First-principles data

compound & space group & case & functional & remark & result & lab value \\
\hline
CuNi$_{3}$ & - & slab model of the (111) surface, approximately 8 Å thick & r2SCAN & - & net moment 0.48 μB/atom & - \\
rock-salt SnSb & Fm-3m & Mg substituting for Sn, 1 in 16 & r2SCAN & - & substitution energy -0.38 eV & - \\
Bi2Te3 & R-3m & sheet, 1 layer & PET-OMAD-S+D3(BJ) (machine-learned potential) & - & cleavage energy 0.71 J/m2 & - \\
brucite-type CoH$_{2}$O$_{2}$ & - & - & rev-vdW-DF2 & - & lattice constant a 3.118 Å; lattice constant c 4.583 Å; density 4.000 g/cm³; mean distance to the nearest neighbour 1.202 Å; mean spacing of the layers 4.583 Å & a = 3.195, c = 4.66 Å (β, C6 type), density 3.81 g/cm³ (β, C6 type) \\
TiMoSi4 & P2/c & (001) surface, 5.9 Å film & PBEsol & - & mean distance to the nearest neighbour 2.456 Å; distance between the film's outermost nuclei 4.667 Å; shortest distance between two atoms 2.404 Å & - \\
AlGaSb$_{2}$ & Cm, #8 & - & revPBE & doubtful: it includes the strain energy of another functional's geometry & energy of formation -0.16 eV/atom & - \\
Co2GeSi & P21 & (001) surface, 4.5 Å film & LAK & doubtful: it includes the strain energy of another functional's geometry & surface energy 1.71 J/m2 & - \\
BiCuOTe & P4/nmm, #129 & neutral vacant Te site (VTe), pure-element reservoirs, 32-atom supercell & PET-MAD-S 1.6 (machine-learned potential) & - & defect formation energy 2.62 eV & - \\